Within PBE, a neutral vacant S site (site 2 of 2) in Mg2SnS3 (magnesium tin sulfide) (Immm) (30-atom cell) is found to have a calculated energy gap between occupied and unoccupied states of 0.438 eV. A neutral vacant Co site in cobalt antimony sulfide (P213) (24-atom cell) was studied in PBE, where its calculated energy gap between occupied and unoccupied states equals 0.000 eV. Within GFN1-xTB (tight binding), a neutral W self-interstitial in 2H-tungsten diselenide (24-atom cell) (remark: doubtful: the cells may differ in a second way, such as a distortion that only some of them made, so their differences needn't come from the stated change) is found to have a calculated energy gap between occupied and unoccupied states of 0.000 eV. Within HSE06, a N atom occupying an O lattice site (site 3 of 6) in TaNbO5 (tantalum niobium oxide) (Pmm2) (10% N) is found to have a calculated energy gap between occupied and unoccupied states of 0.000 eV, a total spin moment per cell of 1 μB and a highest spin magnetic moment among all atomic sites of 0.648 μB. A Mn atom occupying a Cu lattice site (site 1 of 2) in kesterite CZTSe (under +2.4% of biaxial strain in the (001) plane, 1 in 8) was studied in PBEsol (remark: doubtful: the moment doesn't fit the electron count, so bands are partly filled on this k-mesh), where its calculated energy gap between occupied and unoccupied states equals 0.000 eV. Within HSE06@PBE, As substituting for Se (site 2 of 2) in Se2S7 (P1) (12.5% As) is found to have a calculated energy gap between occupied and unoccupied states of 1.159 eV, a total spin moment per cell of 1 μB and a highest spin magnetic moment among all atomic sites of 0.235 μB. Within PBE, a neutral vacant In site (site 2 of 4) in ordered In0.8Al0.2As (Cm) (30-atom cell) (remark: doubtful: the moment doesn't fit the electron count, so bands are partly filled on this k-mesh) is found to have a calculated energy gap between occupied and unoccupied states of 0.000 eV. Se substituting for Te (site 1 of 5) in Mo4S3Te5 (P3m1) (1 in 15) was studied in rev-vdW-DF2, where its calculated energy gap between occupied and unoccupied states equals 0.033 eV. ordered Mg0.5Cd0.5S (P4/mmm) was studied in PBEsol, where its calculated energy gap between occupied and unoccupied states equals 0.078 eV. Within rev-vdW-DF2, a Sn atom occupying a Fe lattice site in iron oxychloride (P2/c) (1 in 12) (remark: doubtful: the moment doesn't fit the electron count, so bands are partly filled on this k-mesh) is found to have a calculated energy gap between occupied and unoccupied states of 0.000 eV. A neutral Ti vacancy in TiSiO4 (F-43m) (24-atom cell) was studied in PBE0, where its calculated energy gap between occupied and unoccupied states equals 3.875 eV, its total spin moment per cell equals 4 μB and its highest spin magnetic moment among all atomic sites equals 0.730 μB. Within PBE+D3, Ga12SbTe8Se3 (P3) (far pair) is found to have a calculated energy gap between occupied and unoccupied states of 0.000 eV. GeBiSb3Te7 (P3m1) was studied in SCAN, where its calculated energy gap between occupied and unoccupied states equals 0.171 eV. Within r²SCAN, a Cu atom occupying a Pt lattice site in tetragonal platinum(II) oxide (1 in 16) is found to have a calculated energy gap between occupied and unoccupied states of 0.000 eV. Within PBE, a neutral Pb-on-S antisite in galena (PbS) (Fm-3m) (54-atom cell) (remark: doubtful: the moment doesn't fit the electron count, so bands are partly filled on this k-mesh) is found to have a calculated energy gap between occupied and unoccupied states of 0.000 eV. Within vdW-DF-C09, a neutral Se-on-Te antisite defect (site 1 of 2) in Ge4SSeTe2 (Pm) (under -1.5% of biaxial strain in the (010) plane (on the ordered crystal's own axes), 32-atom cell) is found to have a calculated energy gap between occupied and unoccupied states of 0.192 eV. Within LDA, a Cl atom occupying a S lattice site (site 1 of 4) in Sn3ZrS4Se4 (P3m1) (1 in 12) is found to have a calculated energy gap between occupied and unoccupied states of 0.000 eV. Within GFN1-xTB (tight binding), P substituting for Ge (site 1 of 7) in Ge7Si3 (Cm) (1 in 21) is found to have a calculated energy gap between occupied and unoccupied states of 0.000 eV. Hg6STe5 (P3m1) was studied in PBEsol, where its calculated energy gap between occupied and unoccupied states equals 0.000 eV. Within HSEsol, a Ti atom occupying a Bi lattice site in a sheet of bismuth bromide (12.5% Ti) is found to have a calculated energy gap between occupied and unoccupied states of 2.488 eV, a total spin moment per cell of 1 μB and a highest spin magnetic moment among all atomic sites of 0.932 μB. Within HSEsol, In2PN (P-4m2) is found to have a calculated energy gap between occupied and unoccupied states of 0.000 eV. Within HSE06@PBE, a neutral Mg-on-Sr antisite in SrMg2Bi2 (P-3m1) (30-atom cell) is found to have a calculated energy gap between occupied and unoccupied states of 0.716 eV. A Cl atom occupying an O lattice site (site 4 of 6) in CdZn5O6 (cadmium zinc oxide) (P3m1) (1 in 18) was studied in LDA, where its calculated energy gap between occupied and unoccupied states equals 0.000 eV. A neutral As self-interstitial in zincblende indium arsenide (F-43m) (32-atom cell) was studied in r²SCAN, where its calculated energy gap between occupied and unoccupied states equals 0.000 eV. Within PBE+D3(BJ), a neutral Te vacancy (site 3 of 3) in Sb4SeTe5 (P-1) (30-atom cell) is found to have a calculated energy gap between occupied and unoccupied states of 0.000 eV. A neutral F interstitial in graphite (C) (P63/mmc) (48-atom cell) was studied in HSE06, where its calculated energy gap between occupied and unoccupied states equals 0.000 eV. Within rev-vdW-DF2, a neutral Te self-interstitial in Mo4S5SeTe2 (P3m1) (36-atom cell) is found to have a calculated energy gap between occupied and unoccupied states of 0.000 eV. A Ta atom occupying a Mo lattice site in MoCr2Si6 (molybdenum chromium silicide) (C222) (1 in 4) was studied in PBE (remark: doubtful: the moment doesn't fit the electron count, so bands are partly filled on this k-mesh), where its calculated energy gap between occupied and unoccupied states equals 0.000 eV. Al5Ga3N3As5 (Cm) was studied in PBEsol (remark: doubtful: the k-points may have missed a band edge, or a crossing of bands), where its calculated energy gap between occupied and unoccupied states equals 0.034 eV. A Li atom occupying a Hg lattice site in ZnHgSTe (R3m) (1 in 7) was studied in r²SCAN (remark: doubtful), where its calculated energy gap between occupied and unoccupied states equals 0.000 eV. Within LDA, a neutral Sb-on-S antisite defect (site 1 of 4) in GeSb2S4 (R3m) (28-atom cell) is found to have a calculated energy gap between occupied and unoccupied states of 0.000 eV. AgCrTe2 (silver chromium telluride) (R3m) was studied in PBE, where its calculated energy gap between occupied and unoccupied states equals 0.000 eV.